Computed values

At the PBEsol level, Ag3Hg2 (space group C2/m) shows a density of states within about 0.2 eV of the Fermi level of 0.262 states/eV per atom, a shear modulus (Hill average) of 24.73 GPa, a Young's modulus (Hill average) of 68.50 GPa, a Poisson's ratio (Hill average) of 0.385, a longitudinal speed of sound in a polycrystal of 3.167 km/s and a transverse speed of sound in a polycrystal of 1.371 km/s. At the r2SCAN level, B19 TiNi (space group Pmma) shows a mean Fermi velocity of 2.941 10⁵ m/s. According to r2SCAN, AlCu2Rh (space group P4mm) has a resistivity times mean free path, ρλ (in the basal plane) of 10.64 10⁻¹⁶ Ω m² and a resistivity times mean free path, ρλ (along c) of 21.25 10⁻¹⁶ Ω m². According to PET-OMat-S (machine-learned potential), WSnSrO6 (space group P312) has an elastic constant C44 of 31.05 GPa, a Poisson's ratio (Hill average) of 0.306, a longitudinal speed of sound in a polycrystal of 4.843 km/s, a transverse speed of sound in a polycrystal of 2.562 km/s and an elastic Debye temperature of 344.6 K. At the PBEsol level, 8H-ZnS (space group P6_3mc) (-1.2% biaxial strain parallel to (10-10)) shows a computed band gap of 2.13 eV. Measurements on unstrained ZnS (8H, P63mc) find a band gap of 3.83 eV. According to optB88-vdW, GaAlRbCsS4 (space group C2) has a volume of 29.2 Å³ per atom. At the r2SCAN+D3(BJ) level, SbScSeSTe (space group Cm) shows a mean electron effective mass of 0.86 electron masses. At the HISS+SOC level, BeSiBiSb (space group Cc) shows a volume of 25.3 Å³ per atom. According to optB86b-vdW, Au3V (space group R-3m) has a density of states within about 0.4 eV of the Fermi level of 1.005 states/eV per atom, a spin polarisation near the Fermi level of 54.26 % and a largest spin moment on one atom of 2.494 μB. According to PBEsol, Cd2MgS3 (space group Immm) (remark: without LO-TO splitting) has a highest zone-center phonon frequency of 257 cm⁻¹. At the PBEsol level, Cu2La6SiGeSe14 (space group P3) (uniaxial strain ε = -3.6% along [1-100]) shows a volume of 24.3 Å³ per atom. According to RS-DDH, Rb2ZrI6 (space group Fm-3m) has a computed band gap of 3.31 eV. According to PBEsol, CdMgLi2Sb2 (space group P-4m2) has a volume of 24.0 Å³ per atom. According to PBEsol, RbCsS (space group R-3m) has a lowest optical phonon at the zone centre (negative if imaginary) of 42.41 cm⁻¹, a mean electronic relative permittivity of 3.466, a mean lattice thermal conductivity at 300 K of 1.244 W/(m K), a lattice thermal conductivity across the c axis at 300 K of 1.252 W/(m K), a lattice thermal conductivity along the c axis at 300 K of 1.228 W/(m K) and a mean lattice thermal conductivity at 300 K with a single isotope of each element of 1.245 W/(m K). At the PET-OMat-S (machine-learned potential) level, ZnCd3S3Te (space group P3m1) (+1.5% biaxial strain parallel to (0001)) shows a volume of 27.4 Å³ per atom. At the r2SCAN level, Zn2SrCs2S4 (space group C2/m) shows a static dielectric constant of 9.4. At the sX-LDA level, Al3Ni2Ti (space group P4/mmm) shows a density of states within about 0.2 eV of the Fermi level of 0.329 states/eV per atom. According to r2SCAN, Y2O2Se (space group P-3m1) (-3% [11-20] uniaxial strain, lateral dimensions fixed) has a mean distance to the nearest neighbour of 2.383 Å, a shortest distance from Y to its first shell of neighbours of 2.247 Å and a longest distance from Y to its first shell of neighbours of 2.284 Å. According to PET-MAD-S 1.6 (machine-learned potential), RhTi2 (space group I4/mmm) (-1% biaxial strain parallel to (100)) has a volume of 15.1 Å³ per atom. According to PBEsol, CoIrMoW (space group Pmmm) ((001) plane strained biaxially by +2.4%, remaining dimensions unchanged) has a lowest optical phonon at the zone centre (negative if imaginary) of 111.1 cm⁻¹. According to r2SCAN, CrNb6 (space group C2/m) (uniaxial strain ε = -0.5% along [100]) has a lattice constant a of 10.18 Å, a lattice constant b of 3.241 Å, a lattice constant c of 7.352 Å, a density of 8.461 g/cm³, a mean distance to the nearest neighbour of 2.725 Å and a shortest distance from Nb to its first shell of neighbours of 2.680 Å. At the HSE06 level, Ca3S2Se (space group Immm) (remark: doubtful: it includes the strain energy of another functional's geometry) shows a formation energy of -2.26 eV per atom. At the HSE06 level, In4S4TeSe (space group C2/m) shows a lowest optical phonon at the zone centre (negative if imaginary) of -87.39 cm⁻¹. At the PET-OMAD-S (machine-learned potential) level, Ir4AlSc3 (space group Im-3m) shows a transverse speed of sound in a polycrystal of 2.592 km/s and an elastic Debye temperature of 346.2 K. At the PET-OMAD-S (machine-learned potential) level, NbW2 (space group Cmcm) (+1.2% biaxial strain parallel to (100)) shows an energy relative to the unstrained cell of 5.365 meV/atom and a mean in-plane stress, positive in tension of 4.409 GPa. At the PBEsol level, GaIn3AsP3 (space group R3m) shows a formation energy of -0.22 eV per atom. According to r2SCAN, ZrKCs2OH5 (space group I4mm) (uniaxial strain ε = -0.5% along [100]) has an energy relative to the unstrained cell of 0.050 meV/atom and a uniaxial stress, positive in tension of -0.159 GPa. According to r2SCAN, BiHgP (space group R3m) (remark: doubtful: it relaxed to a cell whose proportions differ from the given one's by over 8%) has a formation energy of 0.15 eV per atom. At the SCAN level, SnZnCs2 (space group Cmcm) shows a formation energy of -0.25 eV per atom. At the LDA level, InAl3SbAs3 (space group P3m1) (-1.5% biaxial strain in the (10-10) plane) shows an energy relative to the unstrained cell of 4.863 meV/atom and a mean in-plane stress, positive in tension of -2.021 GPa. According to LDA+SOC, Al2Mo5W (space group P-4m2) (remark: doubtful: it includes the strain energy of another functional's geometry) has a formation energy of -0.21 eV per atom. At the HSE06 level, Sn3Ge2 (space group R3m) shows a computed band gap of 0.00 eV.